r2SCAN, for the best-conducting or the mean polarisation gives La5Sn2Bi2 (Cmce) (remark: above a zero of ε1 at 0.88 eV that is too damped to count) an energy of the first plasmon for the polarisation of highest conductivity or averaged over polarisations of 12.61 eV. r2SCAN+rVV10 gives a (310)-oriented surface of AgCdGaTe3 (C2221) an ionization potential of 5.3 eV. DFT (r2SCAN) gives eta2-CuAl a resistivity ρ at 300 K of 5 micro-ohm cm. Experimentally, CuAl (C2/m) has a resistivity of 11.4 μΩ cm. DD-RSH-CAM with spin-orbit coupling gives Zn3BeTe4 (P-43m) a calculated DD-RSH-CAM minimum direct gap minus fundamental gap of 0.00 eV.